Simulation summary

PBEsol run on Pb1 Rb2 Se4 Sn2 (No. 12) (remark: doubtful) finished: hole mass (harmonic mean over directions) = 0.301 m_e
LDA run on ScPS4 (P-1) finished: hole mass (harmonic mean over directions) = 1.154 m_e